DFT results

optB88-vdW//r2SCAN+rVV10 gives the reaction O-H* + RuO4 → O-RuO3(OH)* at a full inhibitor layer of HCOOH (bound by HCOOH + OH* → CHO2* + H2O; 4.1 per nm²), less one molecule per cell, on amorphous SiO2 with 4.1 OH per nm² (1.45 nm² cell) (remark: not checked against measurements; one patch of a glass that a learned potential made; the slab has a lower form) a transition-state energy (relative to the separated reactants) of 1.01 eV, an activation barrier (from the adsorbed state) of 1.76 eV, a shift of the transition-state energy by the inhibitor (inhibited less uninhibited surface, each at its best site) of 0.48 eV and a reaction energy (from the separated reactants to the adsorbed products) of 0.84 eV.